First-principles data

[r2SCAN] non-crystalline InGaZnO4, O atom (bonded to 3 In and 1 Zn at 2.04 to 2.20 Å), defect-free, quenched sample 3 (remark: such values missed their lab check; a learned potential made the glass): ¹⁷O quadrupole coupling constant (C_Q) = 1.67 MHz, EFG tensor asymmetry = 0.85